Simulation summary

In3Al2GaP5As (space group P1)
functional: PET-OMAD-S (machine-learned potential)
enthalpy of mixing ΔH_mix from the Cm end members In3Ga3P5As and In3Al3P5As: 1.335 meV atom⁻¹